Relaxed structures from a DFT study of Ni substituting for Ru at the coincidence interface of RuAl(110) with Ti-terminated TiN(111)

They can include metastable forms and reference structures, such as a clean host or a free molecule. Learned potentials proposed many of the starting structures, and made any amorphous part.

A periodic cell (Al78N63NiRu77Ti84), relaxed in r2SCAN with the first 68 atoms held:
303
Lattice="-2.9827 8.4365 0 -17.8964 -4.2182 0 0.049 0.2962 22.4024" pbc="T T T"
N -12.57 -0.913 18.349
N -15.535 -0.338 18.343
N -14.607 4.693 18.337
N -14.542 -3.151 18.364
N -17.485 -2.55 18.403
N -9.612 -1.518 18.416
N -18.515 0.248 18.357
N -7.617 0.705 18.439
N -10.617 1.309 18.4
N -13.598 1.882 18.378
N -16.556 2.457 18.387
N -19.497 3.048 18.406
N -8.658 3.514 18.415
N -11.647 4.104 18.364
N -3.623 5.074 18.389
N -6.622 5.694 18.447
N -4.571 7.875 18.431
N -4.587 0.071 18.464
N -2.596 2.283 18.455
N -5.631 2.909 18.454
N -9.627 6.313 18.472
Ti -12.896 -2.577 19.523
Ti -15.791 -1.997 19.533
Ti -11.995 2.434 19.497
Ti -0.883 2.808 19.515
Ti -14.958 3.036 19.514
Ti -12.997 5.222 19.54
Ti -4.922 6.165 19.546
Ti -7.98 -0.923 19.558
Ti -10.929 -0.317 19.562
Ti -13.887 0.222 19.587
Ti -2.849 0.608 19.623
Ti -16.855 0.752 19.596
Ti -5.904 1.201 19.615
Ti -8.972 1.828 19.593
Ti -3.946 3.429 19.582
Ti -17.883 3.623 19.553
Ti -7.011 4.033 19.61
Ti -10.038 4.619 19.611
Ti -1.94 5.539 19.564
Ti -7.95 6.827 19.589
Ti -2.895 8.449 19.572
Ru -15.34 4.634 21.64
Ru -18.453 4.808 21.649
Ru -12.335 0.42 21.672
Ru -9.36 0.365 21.673
Ru -15.378 0.53 21.69
Ru -18.414 0.641 21.697
Ru -0.652 0.641 21.748
Ru -12.19 4.625 21.726
Ru -3.452 4.836 21.716
Ru -6.486 0.363 21.788
Ru -9.165 4.659 21.817
Ru -6.302 4.822 21.774
Al -10.859 -1.746 21.929
Al -13.932 -1.593 21.899
Al -17.003 -1.483 21.92
Ru -3.638 0.549 21.852
Al -13.752 2.548 21.922
Al -10.732 2.527 21.921
Al -16.845 2.63 21.941
Al -7.798 2.546 21.99
Al -4.996 2.647 22.024
Al -2.088 2.718 21.974
Al -19.919 2.755 21.967
Al -10.791 6.669 22.092
Al -4.99 6.977 22.1
Al -7.888 6.814 22.215
Al -16.957 -3.952 1.535
Ru -15.448 -1.879 1.534
Ru -12.425 -1.934 1.528
Al -16.938 0.246 1.509
Al -13.911 0.188 1.493
Al -10.909 0.157 1.51
Ru -15.4 2.309 1.542
Al -16.917 4.435 1.486
Al -13.891 4.381 1.506
Al -2.033 4.484 1.549
Ru -9.43 -1.961 1.603
Ru -18.444 -1.84 1.586
Al -7.958 0.175 1.603
Al -2.046 0.271 1.624
Ru -12.386 2.273 1.557
Ru -9.416 2.279 1.601
Ru -6.465 2.313 1.646
Ru -18.427 2.36 1.563
Ru -3.512 2.359 1.634
Al -10.887 4.367 1.6
Al -4.966 4.454 1.625
Ru -3.51 6.601 1.638
Al -5.02 0.221 1.674
Al -7.904 4.407 1.665
Ru -9.442 6.494 1.735
Ru -6.461 6.568 1.741
Al -13.928 -1.902 3.648
Ru -15.426 0.209 3.606
Ru -12.422 0.197 3.616
Ru -18.402 4.439 3.627
Ru -15.418 4.419 3.622
Al -16.924 -1.891 3.68
Al -10.94 -1.913 3.684
Ru -18.421 0.221 3.65
Ru -9.444 0.196 3.677
Ru -6.478 0.206 3.749
Ru -3.5 0.224 3.748
Ru -0.513 0.232 3.698
Al -19.897 2.336 3.727
Al -16.921 2.32 3.663
Al -13.921 2.308 3.66
Al -10.928 2.307 3.707
Al -2.012 2.333 3.744
Ru -12.434 4.407 3.668
Ru -9.445 4.415 3.735
Ru -3.489 4.45 3.715
Al -7.954 2.316 3.764
Al -4.979 2.33 3.782
Ru -6.457 4.434 3.753
Al -10.957 6.525 3.781
Al -7.959 6.538 3.839
Al -4.964 6.552 3.814
Al -16.928 0.195 5.707
Al -13.936 0.21 5.677
Al -10.934 0.225 5.735
Al -16.917 4.423 5.737
Ru -18.396 -1.941 5.84
Ru -15.419 -1.913 5.763
Ru -12.432 -1.891 5.767
Ru -9.464 -1.88 5.838
Al -7.966 0.228 5.834
Al -1.993 0.203 5.821
Ru -18.406 2.304 5.808
Ru -15.436 2.316 5.763
Ru -12.449 2.335 5.78
Ru -9.46 2.345 5.847
Al -19.872 4.418 5.755
Al -13.941 4.436 5.756
Al -10.966 4.444 5.809
Al -1.996 4.416 5.795
Al -4.975 0.217 5.87
Ru -6.472 2.333 5.894
Ru -3.48 2.31 5.884
Al -7.97 4.443 5.854
Al -4.966 4.432 5.853
Ru -6.463 6.543 5.908
Ru -9.469 6.555 5.899
Ru -3.471 6.556 5.894
Al -13.9 -1.905 7.832
Ru -15.433 0.191 7.778
Ru -12.452 0.258 7.777
Al -16.86 -1.944 7.888
Al -10.954 -1.862 7.91
Ru -18.38 0.139 7.878
Ni -0.457 0.156 7.904
Ru -9.475 0.275 7.911
Al -16.933 2.301 7.892
Al -13.991 2.351 7.851
Al -11.005 2.385 7.913
Ru -18.434 4.393 7.885
Ru -15.445 4.439 7.872
Ru -12.479 4.473 7.915
Ru -6.468 0.248 7.99
Ru -3.411 0.189 7.981
Al -19.857 2.256 7.966
Al -4.961 2.312 8.023
Al -1.959 2.273 7.975
Al -7.998 2.365 8.006
Ru -6.489 4.436 7.969
Ru -3.467 4.399 7.955
Ru -9.503 4.478 7.956
Al -4.953 6.499 8.002
Al -10.979 6.595 8.003
Al -7.972 6.563 8.018
Al -13.957 0.234 9.7
Al -16.866 0.059 9.826
Al -11.052 0.377 9.819
Al -1.924 4.29 9.943
Al -16.859 4.398 9.889
Al -14.047 4.502 9.923
Al -1.838 0.087 9.983
Al -4.911 0.203 10.013
Al -7.994 0.356 9.983
Al -19.755 4.322 9.954
Al -4.993 4.415 9.973
Al -11.107 4.519 9.992
Al -8.084 4.499 9.99
Ru -18.229 -2.067 10.126
Ru -15.232 -1.939 10.054
Ru -12.379 -1.753 10.123
Ru -15.547 2.223 10.146
Ru -12.679 2.388 10.099
Ru -9.496 -1.752 10.241
Ru -18.398 2.204 10.188
Ru -9.65 2.419 10.186
Ru -3.424 6.417 10.199
Ru -6.451 6.517 10.218
Ru -9.499 6.628 10.241
Ru -3.377 2.239 10.26
Ru -6.496 2.412 10.272
Ti -12.948 -2.584 12.297
Ti -16.001 -1.991 12.29
Ti -13.883 0.23 12.324
Ti -11.797 2.436 12.303
Ti -1.039 2.829 12.323
Ti -14.824 3.023 12.304
Ti -17.89 3.628 12.336
Ti -12.864 5.226 12.319
Ti -2.001 5.735 12.343
Ti -4.982 6.301 12.319
Ti -7.949 6.832 12.325
Ti -7.924 -1.066 12.35
Ti -10.872 -0.458 12.354
Ti -3.059 0.613 12.376
Ti -16.907 0.902 12.372
Ti -5.956 1.193 12.389
Ti -8.838 1.832 12.373
Ti -3.953 3.423 12.364
Ti -6.877 4.017 12.398
Ti -9.841 4.62 12.415
Ti -3.06 8.466 12.399
N -14.266 -1.452 13.447
N -12.208 0.742 13.441
N -11.236 -2.086 13.473
N -17.263 -0.816 13.472
N -9.24 0.135 13.497
N -1.368 1.173 13.505
N -15.21 1.362 13.469
N -4.309 1.767 13.547
N -18.215 1.983 13.523
N -10.188 2.951 13.548
N -13.177 3.54 13.498
N -2.337 4.007 13.501
N -16.205 4.147 13.461
N -5.279 4.596 13.525
N -19.242 4.773 13.46
N -8.237 5.172 13.534
N -11.218 5.745 13.513
N -6.282 -0.471 13.563
N -7.228 2.361 13.575
N -3.322 6.807 13.553
N -6.3 7.392 13.568
Ti -14.586 -3.134 14.642
Ti -17.564 -2.518 14.681
Ti -9.572 -1.546 14.699
Ti -12.572 -0.931 14.673
Ti -15.571 -0.322 14.667
Ti -18.568 0.3 14.695
Ti -7.612 0.675 14.742
Ti -10.567 1.274 14.69
Ti -13.54 1.862 14.656
Ti -2.639 2.297 14.716
Ti -16.532 2.492 14.679
Ti -19.525 3.114 14.705
Ti -11.563 4.093 14.724
Ti -14.566 4.7 14.672
Ti -3.638 5.133 14.713
Ti -6.613 5.708 14.723
Ti -9.575 6.295 14.731
Ti -4.63 7.932 14.745
Ti -4.638 0.084 14.768
Ti -5.605 2.893 14.758
Ti -8.57 3.498 14.764
N -12.905 -2.606 15.906
N -15.884 -2.004 15.92
N -10.92 -0.391 15.933
N -13.901 0.206 15.909
N -16.88 0.806 15.926
N -11.91 2.413 15.933
N -14.893 3.013 15.915
N -17.874 3.625 15.931
N -12.908 5.235 15.935
N -7.932 -0.99 15.979
N -2.97 0.624 15.991
N -5.947 1.224 16.006
N -8.927 1.82 15.977
N -0.975 2.823 15.952
N -3.962 3.43 15.981
N -6.942 4.042 15.998
N -9.924 4.641 15.98
N -1.97 5.637 15.955
N -4.955 6.249 15.985
N -7.934 6.849 16.004
N -2.964 8.452 15.957
Ti -14.213 -1.465 17.144
Ti -13.265 3.557 17.148
Ti -11.24 -2.057 17.171
Ti -17.206 -0.876 17.166
Ti -6.281 -0.45 17.24
Ti -9.28 0.164 17.213
Ti -12.26 0.759 17.183
Ti -1.291 1.14 17.226
Ti -15.221 1.345 17.189
Ti -18.197 1.921 17.197
Ti -7.27 2.356 17.24
Ti -10.272 2.962 17.19
Ti -2.312 3.941 17.206
Ti -16.231 4.162 17.155
Ti -5.303 4.565 17.236
Ti -19.194 4.759 17.192
Ti -11.267 5.78 17.223
Ti -3.27 6.754 17.213
Ti -6.265 7.377 17.245
Ti -4.267 1.754 17.271
Ti -8.296 5.193 17.258

A periodic cell (Al78N63NiRu77Ti84), relaxed in r2SCAN with the first 68 atoms held:
303
Lattice="-2.9827 8.4365 0 -17.8964 -4.2182 0 0.049 0.2962 22.4024" pbc="T T T"
N -12.57 -0.913 18.349
N -15.535 -0.338 18.343
N -14.607 4.693 18.337
N -14.542 -3.151 18.364
N -17.485 -2.55 18.403
N -9.612 -1.518 18.416
N -18.515 0.248 18.357
N -7.617 0.705 18.439
N -10.617 1.309 18.4
N -13.598 1.882 18.378
N -16.556 2.457 18.387
N -19.497 3.048 18.406
N -8.658 3.514 18.415
N -11.647 4.104 18.364
N -3.623 5.074 18.389
N -6.622 5.694 18.447
N -4.571 7.875 18.431
N -4.587 0.071 18.464
N -2.596 2.283 18.455
N -5.631 2.909 18.454
N -9.627 6.313 18.472
Ti -12.896 -2.577 19.523
Ti -15.791 -1.997 19.533
Ti -11.995 2.434 19.497
Ti -0.883 2.808 19.515
Ti -14.958 3.036 19.514
Ti -12.997 5.222 19.54
Ti -4.922 6.165 19.546
Ti -7.98 -0.923 19.558
Ti -10.929 -0.317 19.562
Ti -13.887 0.222 19.587
Ti -2.849 0.608 19.623
Ti -16.855 0.752 19.596
Ti -5.904 1.201 19.615
Ti -8.972 1.828 19.593
Ti -3.946 3.429 19.582
Ti -17.883 3.623 19.553
Ti -7.011 4.033 19.61
Ti -10.038 4.619 19.611
Ti -1.94 5.539 19.564
Ti -7.95 6.827 19.589
Ti -2.895 8.449 19.572
Ru -15.34 4.634 21.64
Ru -18.453 4.808 21.649
Ru -12.335 0.42 21.672
Ru -9.36 0.365 21.673
Ru -15.378 0.53 21.69
Ru -18.414 0.641 21.697
Ru -0.652 0.641 21.748
Ru -12.19 4.625 21.726
Ru -3.452 4.836 21.716
Ru -6.486 0.363 21.788
Ru -9.165 4.659 21.817
Ru -6.302 4.822 21.774
Al -10.859 -1.746 21.929
Al -13.932 -1.593 21.899
Al -17.003 -1.483 21.92
Ru -3.638 0.549 21.852
Al -13.752 2.548 21.922
Al -10.732 2.527 21.921
Al -16.845 2.63 21.941
Al -7.798 2.546 21.99
Al -4.996 2.647 22.024
Al -2.088 2.718 21.974
Al -19.919 2.755 21.967
Al -10.791 6.669 22.092
Al -4.99 6.977 22.1
Al -7.888 6.814 22.215
Al -16.953 -3.95 1.539
Ru -15.446 -1.879 1.536
Ru -12.422 -1.933 1.527
Al -16.935 0.247 1.507
Al -13.906 0.188 1.489
Al -10.907 0.158 1.511
Ru -15.398 2.31 1.542
Al -16.919 4.437 1.491
Al -13.888 4.382 1.504
Al -2.029 4.487 1.545
Ru -9.428 -1.959 1.603
Ru -18.442 -1.839 1.586
Al -7.956 0.177 1.603
Al -2.041 0.271 1.627
Ru -12.384 2.274 1.556
Ru -9.414 2.281 1.6
Ru -6.462 2.314 1.646
Ru -18.424 2.364 1.559
Ru -3.509 2.358 1.634
Al -10.883 4.368 1.599
Al -4.967 4.456 1.621
Ru -3.507 6.604 1.64
Al -5.014 0.222 1.679
Al -7.901 4.408 1.665
Ru -9.439 6.496 1.736
Ru -6.46 6.569 1.741
Al -13.924 -1.903 3.647
Ru -18.417 0.228 3.649
Ru -15.416 0.212 3.6
Ru -12.419 0.199 3.617
Ru -18.402 4.439 3.637
Ru -15.411 4.422 3.618
Al -16.918 -1.887 3.682
Al -10.935 -1.91 3.684
Ru -9.442 0.199 3.677
Ru -6.475 0.208 3.748
Ru -0.506 0.238 3.7
Al -19.891 2.34 3.725
Al -16.917 2.326 3.661
Al -13.916 2.312 3.66
Al -10.923 2.31 3.707
Al -2.004 2.335 3.746
Ru -12.427 4.41 3.665
Ru -9.438 4.418 3.736
Ru -3.488 4.449 3.706
Ru -3.49 0.228 3.754
Al -7.95 2.318 3.763
Al -4.976 2.329 3.782
Ru -6.452 4.438 3.755
Al -10.953 6.529 3.781
Al -7.954 6.543 3.839
Al -4.959 6.558 3.812
Al -16.91 0.203 5.685
Al -13.934 0.214 5.68
Al -10.932 0.23 5.739
Al -16.907 4.423 5.733
Al -13.931 4.438 5.748
Ru -18.386 -1.883 5.848
Ru -15.41 -1.909 5.762
Ru -12.425 -1.888 5.766
Ru -9.458 -1.877 5.839
Al -7.964 0.232 5.832
Al -1.972 0.213 5.837
Ru -18.396 2.284 5.822
Ru -15.431 2.318 5.761
Ru -12.443 2.34 5.778
Ru -9.453 2.349 5.846
Al -19.873 4.423 5.779
Al -10.958 4.448 5.808
Al -1.99 4.417 5.78
Al -4.974 0.223 5.867
Ru -6.468 2.336 5.894
Ru -3.473 2.317 5.882
Al -7.962 4.448 5.858
Al -4.958 4.432 5.856
Ru -6.456 6.547 5.908
Ru -3.456 6.529 5.872
Ru -9.463 6.56 5.899
Al -13.891 -1.899 7.833
Ru -15.475 0.184 7.778
Ru -12.457 0.261 7.782
Al -13.988 2.346 7.846
Al -16.851 -1.967 7.888
Al -10.945 -1.85 7.91
Ni -18.376 0.152 7.853
Ru -0.456 0.17 7.936
Ru -9.473 0.282 7.912
Al -16.91 2.307 7.887
Al -11.001 2.387 7.911
Ru -18.366 4.386 7.885
Ru -15.417 4.448 7.863
Ru -12.469 4.477 7.911
Ru -3.451 0.192 7.978
Ru -6.471 0.255 7.987
Al -19.847 2.278 7.967
Al -4.952 2.323 8.023
Al -1.945 2.265 7.973
Al -7.99 2.376 8.007
Ru -6.468 4.446 7.973
Ru -3.401 4.394 7.953
Ru -9.495 4.482 7.957
Al -4.936 6.507 8.004
Al -10.974 6.6 8.004
Al -7.971 6.563 8.02
Al -13.964 0.237 9.694
Al -16.867 0.08 9.802
Al -11.047 0.385 9.82
Al -19.743 4.329 9.943
Al -1.896 4.304 9.945
Al -16.831 4.414 9.889
Al -14.036 4.508 9.923
Al -1.853 0.094 9.998
Al -4.909 0.212 10.018
Al -7.986 0.365 9.985
Al -4.97 4.424 9.966
Al -11.104 4.524 9.992
Al -8.079 4.504 9.988
Ru -15.23 -1.934 10.054
Ru -12.372 -1.745 10.123
Ru -15.536 2.23 10.133
Ru -12.673 2.391 10.093
Ru -18.205 -2.014 10.151
Ru -9.491 -1.746 10.242
Ru -18.367 2.199 10.155
Ru -9.642 2.426 10.186
Ru -3.407 6.415 10.214
Ru -6.451 6.516 10.223
Ru -9.496 6.634 10.242
Ru -3.358 2.252 10.258
Ru -6.484 2.424 10.274
Ti -12.953 -2.586 12.297
Ti -16.005 -1.992 12.295
Ti -7.927 -1.066 12.35
Ti -13.887 0.227 12.32
Ti -11.8 2.435 12.301
Ti -1.052 2.821 12.342
Ti -14.826 3.02 12.302
Ti -17.899 3.621 12.32
Ti -12.865 5.225 12.32
Ti -2.006 5.735 12.35
Ti -4.983 6.304 12.318
Ti -7.951 6.832 12.327
Ti -10.875 -0.46 12.354
Ti -3.067 0.613 12.384
Ti -16.916 0.882 12.363
Ti -5.961 1.192 12.39
Ti -8.841 1.831 12.374
Ti -3.955 3.428 12.36
Ti -6.879 4.016 12.398
Ti -9.842 4.62 12.416
Ti -3.061 8.468 12.401
N -14.27 -1.453 13.447
N -12.211 0.74 13.44
N -11.239 -2.088 13.472
N -17.267 -0.822 13.481
N -9.243 0.134 13.497
N -1.373 1.169 13.512
N -15.217 1.359 13.463
N -4.315 1.768 13.548
N -18.215 1.978 13.515
N -10.19 2.95 13.548
N -13.18 3.539 13.496
N -2.342 4.008 13.507
N -16.212 4.143 13.454
N -5.282 4.596 13.525
N -19.243 4.771 13.458
N -8.239 5.171 13.535
N -11.22 5.745 13.513
N -6.285 -0.472 13.565
N -7.231 2.361 13.575
N -3.324 6.807 13.556
N -6.303 7.391 13.572
Ti -14.589 -3.138 14.639
Ti -17.565 -2.522 14.685
Ti -9.575 -1.547 14.699
Ti -12.575 -0.933 14.671
Ti -15.573 -0.323 14.667
Ti -18.569 0.3 14.698
Ti -7.615 0.674 14.743
Ti -10.57 1.273 14.689
Ti -13.543 1.861 14.654
Ti -2.645 2.296 14.72
Ti -16.537 2.489 14.671
Ti -19.525 3.114 14.703
Ti -11.567 4.091 14.723
Ti -14.567 4.698 14.671
Ti -3.641 5.132 14.715
Ti -6.616 5.709 14.724
Ti -9.577 6.294 14.731
Ti -4.632 7.931 14.748
Ti -4.642 0.083 14.771
Ti -5.607 2.892 14.758
Ti -8.572 3.497 14.764
N -12.907 -2.607 15.905
N -15.884 -2.005 15.921
N -10.922 -0.392 15.933
N -13.903 0.205 15.908
N -16.881 0.806 15.925
N -11.913 2.413 15.932
N -14.896 3.012 15.912
N -17.874 3.623 15.929
N -12.911 5.234 15.935
N -7.934 -0.991 15.979
N -2.972 0.623 15.993
N -5.949 1.224 16.006
N -8.929 1.819 15.977
N -0.977 2.822 15.954
N -3.964 3.43 15.982
N -6.943 4.041 15.998
N -9.926 4.64 15.98
N -1.971 5.636 15.956
N -4.957 6.248 15.987
N -7.936 6.848 16.005
N -2.964 8.45 15.959
Ti -14.213 -1.466 17.144
Ti -13.266 3.556 17.148
Ti -11.241 -2.058 17.17
Ti -17.206 -0.876 17.167
Ti -6.282 -0.45 17.24
Ti -9.281 0.164 17.214
Ti -12.261 0.759 17.182
Ti -1.291 1.14 17.228
Ti -15.222 1.345 17.188
Ti -18.197 1.921 17.197
Ti -7.271 2.356 17.24
Ti -10.272 2.962 17.19
Ti -2.313 3.941 17.207
Ti -16.231 4.161 17.154
Ti -5.304 4.565 17.237
Ti -19.194 4.758 17.192
Ti -11.269 5.78 17.223
Ti -3.27 6.754 17.213
Ti -6.265 7.377 17.246
Ti -4.268 1.754 17.271
Ti -8.296 5.193 17.258

A periodic cell (Al78N63NiRu77Ti84), relaxed in r2SCAN with the first 68 atoms held:
303
Lattice="-2.9827 8.4365 0 -17.8964 -4.2182 0 0.049 0.2962 22.4024" pbc="T T T"
N -12.57 -0.913 18.349
N -15.535 -0.338 18.343
N -14.607 4.693 18.337
N -14.542 -3.151 18.364
N -17.485 -2.55 18.403
N -9.612 -1.518 18.416
N -18.515 0.248 18.357
N -7.617 0.705 18.439
N -10.617 1.309 18.4
N -13.598 1.882 18.378
N -16.556 2.457 18.387
N -19.497 3.048 18.406
N -8.658 3.514 18.415
N -11.647 4.104 18.364
N -3.623 5.074 18.389
N -6.622 5.694 18.447
N -4.571 7.875 18.431
N -4.587 0.071 18.464
N -2.596 2.283 18.455
N -5.631 2.909 18.454
N -9.627 6.313 18.472
Ti -12.896 -2.577 19.523
Ti -15.791 -1.997 19.533
Ti -11.995 2.434 19.497
Ti -0.883 2.808 19.515
Ti -14.958 3.036 19.514
Ti -12.997 5.222 19.54
Ti -4.922 6.165 19.546
Ti -7.98 -0.923 19.558
Ti -10.929 -0.317 19.562
Ti -13.887 0.222 19.587
Ti -2.849 0.608 19.623
Ti -16.855 0.752 19.596
Ti -5.904 1.201 19.615
Ti -8.972 1.828 19.593
Ti -3.946 3.429 19.582
Ti -17.883 3.623 19.553
Ti -7.011 4.033 19.61
Ti -10.038 4.619 19.611
Ti -1.94 5.539 19.564
Ti -7.95 6.827 19.589
Ti -2.895 8.449 19.572
Ru -15.34 4.634 21.64
Ru -18.453 4.808 21.649
Ru -12.335 0.42 21.672
Ru -9.36 0.365 21.673
Ru -15.378 0.53 21.69
Ru -18.414 0.641 21.697
Ru -0.652 0.641 21.748
Ru -12.19 4.625 21.726
Ru -3.452 4.836 21.716
Ru -6.486 0.363 21.788
Ru -9.165 4.659 21.817
Ru -6.302 4.822 21.774
Al -10.859 -1.746 21.929
Al -13.932 -1.593 21.899
Al -17.003 -1.483 21.92
Ru -3.638 0.549 21.852
Al -13.752 2.548 21.922
Al -10.732 2.527 21.921
Al -16.845 2.63 21.941
Al -7.798 2.546 21.99
Al -4.996 2.647 22.024
Al -2.088 2.718 21.974
Al -19.919 2.755 21.967
Al -10.791 6.669 22.092
Al -4.99 6.977 22.1
Al -7.888 6.814 22.215
Al -16.953 -3.953 1.534
Ru -15.446 -1.88 1.534
Ru -12.423 -1.936 1.527
Al -16.934 0.245 1.507
Al -13.908 0.187 1.493
Al -10.906 0.156 1.51
Ru -15.397 2.308 1.542
Al -16.916 4.434 1.489
Al -13.887 4.38 1.505
Al -2.029 4.482 1.54
Ru -9.428 -1.962 1.603
Ru -18.442 -1.842 1.588
Al -7.953 0.175 1.605
Al -2.047 0.267 1.627
Ru -12.383 2.271 1.556
Ru -9.413 2.278 1.601
Ru -6.462 2.311 1.645
Ru -18.425 2.361 1.561
Ru -3.51 2.352 1.635
Al -10.885 4.365 1.597
Al -4.968 4.451 1.624
Ru -3.508 6.599 1.639
Al -5.015 0.218 1.682
Al -7.9 4.405 1.664
Ru -9.439 6.495 1.737
Ru -6.459 6.565 1.739
Al -13.921 -1.905 3.645
Ru -18.418 0.222 3.647
Ru -15.422 0.207 3.608
Ru -12.417 0.194 3.615
Ru -18.401 4.437 3.634
Ru -15.411 4.417 3.621
Al -16.919 -1.893 3.68
Al -10.934 -1.914 3.684
Ru -9.44 0.195 3.675
Ru -0.508 0.228 3.693
Al -19.892 2.335 3.725
Al -16.915 2.32 3.661
Al -13.914 2.306 3.659
Al -10.921 2.305 3.709
Al -2.009 2.326 3.744
Ru -12.426 4.405 3.667
Ru -9.442 4.414 3.73
Ru -3.48 4.444 3.704
Ru -6.474 0.209 3.752
Ru -3.492 0.22 3.758
Al -7.948 2.315 3.768
Al -4.979 2.325 3.785
Ru -6.454 4.432 3.757
Al -10.95 6.527 3.782
Al -7.954 6.539 3.841
Al -4.965 6.548 3.813
Al -16.922 0.192 5.71
Al -13.927 0.207 5.678
Al -10.926 0.224 5.732
Al -16.902 4.418 5.736
Ru -18.391 -1.926 5.821
Ru -15.407 -1.917 5.76
Ru -12.423 -1.895 5.765
Ru -9.455 -1.882 5.837
Al -7.956 0.23 5.831
Al -1.984 0.194 5.836
Ru -18.395 2.298 5.805
Ru -15.427 2.312 5.76
Ru -12.441 2.332 5.779
Al -19.874 4.411 5.772
Al -13.926 4.433 5.754
Al -10.952 4.441 5.809
Al -7.969 4.44 5.844
Al -4.957 4.424 5.835
Al -1.993 4.407 5.794
Al -4.979 0.215 5.872
Ru -9.448 2.344 5.853
Ru -3.481 2.307 5.884
Ru -6.468 2.36 5.923
Ru -6.461 6.509 5.931
Ru -3.468 6.517 5.871
Ru -9.458 6.551 5.901
Al -13.883 -1.912 7.835
Ru -15.425 0.177 7.776
Ru -12.439 0.25 7.776
Al -13.978 2.339 7.848
Al -16.856 -1.958 7.889
Al -10.939 -1.871 7.908
Ru -18.386 0.144 7.882
Ru -0.456 0.152 7.926
Ru -9.468 0.266 7.908
Al -16.916 2.288 7.892
Al -10.99 2.38 7.911
Ru -18.373 4.387 7.88
Ru -15.416 4.432 7.868
Ru -12.453 4.466 7.915
Ru -3.45 0.174 7.98
Ru -6.477 0.255 7.992
Al -19.858 2.258 7.969
Al -4.958 2.295 8.02
Al -1.954 2.26 7.977
Al -7.988 2.362 8.007
Ni -6.485 4.447 7.956
Ru -3.501 4.383 7.955
Ru -9.45 4.471 7.958
Al -4.945 6.505 8.002
Al -10.965 6.586 8
Al -7.982 6.568 8.017
Al -13.942 0.222 9.698
Al -16.846 0.059 9.82
Al -11.035 0.37 9.818
Al -19.749 4.319 9.941
Al -1.93 4.287 9.944
Al -16.835 4.389 9.89
Al -14.027 4.491 9.919
Al -1.853 0.085 9.995
Al -4.91 0.191 10.013
Al -7.989 0.352 9.986
Al -5.006 4.409 9.966
Al -11.091 4.512 9.99
Al -8.085 4.489 10.005
Ru -15.21 -1.95 10.063
Ru -12.358 -1.762 10.125
Ru -15.529 2.215 10.143
Ru -12.663 2.377 10.095
Ru -18.205 -2.038 10.166
Ru -9.483 -1.763 10.24
Ru -18.386 2.199 10.199
Ru -9.633 2.415 10.179
Ru -6.485 2.417 10.238
Ru -3.434 6.395 10.209
Ru -6.464 6.479 10.19
Ru -9.492 6.624 10.236
Ru -3.392 2.236 10.258
Ti -12.955 -2.582 12.298
Ti -16.008 -1.988 12.291
Ti -13.89 0.23 12.324
Ti -11.801 2.436 12.303
Ti -1.045 2.826 12.34
Ti -14.828 3.023 12.304
Ti -17.896 3.63 12.332
Ti -12.867 5.228 12.319
Ti -2.003 5.736 12.346
Ti -4.983 6.303 12.317
Ti -7.952 6.831 12.324
Ti -7.927 -1.064 12.352
Ti -10.877 -0.457 12.356
Ti -3.064 0.618 12.378
Ti -16.917 0.895 12.367
Ti -5.963 1.197 12.37
Ti -8.842 1.831 12.376
Ti -3.954 3.433 12.358
Ti -6.879 4.025 12.403
Ti -9.846 4.623 12.419
Ti -3.063 8.468 12.398
N -12.212 0.742 13.441
N -16.262 -3.662 13.459
N -11.239 -2.085 13.475
N -14.27 -1.45 13.451
N -17.268 -0.817 13.482
N -9.243 0.135 13.498
N -1.372 1.17 13.51
N -15.216 1.363 13.468
N -4.315 1.769 13.543
N -18.217 1.983 13.525
N -10.19 2.951 13.547
N -13.18 3.541 13.497
N -2.34 4.009 13.506
N -16.209 4.147 13.459
N -5.281 4.599 13.523
N -8.239 5.174 13.534
N -11.221 5.747 13.514
N -6.283 -0.468 13.558
N -7.231 2.363 13.567
N -3.325 6.808 13.554
N -6.304 7.394 13.564
Ti -14.589 -3.134 14.642
Ti -17.566 -2.52 14.685
Ti -9.573 -1.545 14.7
Ti -12.574 -0.93 14.673
Ti -15.574 -0.321 14.668
Ti -18.57 0.302 14.7
Ti -7.612 0.678 14.739
Ti -10.57 1.275 14.69
Ti -13.542 1.863 14.655
Ti -2.644 2.299 14.719
Ti -16.535 2.493 14.677
Ti -19.527 3.115 14.706
Ti -11.566 4.093 14.723
Ti -14.568 4.701 14.672
Ti -3.643 5.133 14.713
Ti -6.616 5.711 14.723
Ti -9.576 6.295 14.73
Ti -4.633 7.932 14.746
Ti -4.642 0.086 14.766
Ti -5.608 2.893 14.752
Ti -8.572 3.499 14.764
N -12.907 -2.606 15.907
N -15.885 -2.004 15.921
N -10.921 -0.391 15.934
N -13.903 0.207 15.909
N -16.882 0.807 15.927
N -11.912 2.414 15.933
N -14.895 3.014 15.915
N -17.875 3.626 15.931
N -12.91 5.235 15.935
N -7.933 -0.989 15.978
N -2.973 0.624 15.99
N -5.949 1.225 16.003
N -8.927 1.82 15.976
N -0.978 2.823 15.954
N -3.965 3.43 15.98
N -6.943 4.042 15.997
N -9.926 4.642 15.979
N -1.972 5.638 15.956
N -4.958 6.249 15.986
N -7.935 6.85 16.002
N -2.966 8.452 15.959
Ti -14.213 -1.465 17.144
Ti -13.266 3.557 17.148
Ti -11.241 -2.057 17.171
Ti -17.207 -0.875 17.167
Ti -6.282 -0.45 17.239
Ti -9.281 0.164 17.213
Ti -12.261 0.759 17.183
Ti -1.292 1.14 17.227
Ti -15.222 1.345 17.189
Ti -18.197 1.922 17.198
Ti -7.27 2.356 17.24
Ti -10.272 2.963 17.19
Ti -2.313 3.941 17.207
Ti -16.231 4.163 17.155
Ti -5.304 4.564 17.236
Ti -19.194 4.759 17.193
Ti -11.268 5.78 17.223
Ti -3.27 6.755 17.213
Ti -6.266 7.377 17.245
Ti -4.268 1.754 17.269
Ti -8.296 5.193 17.257
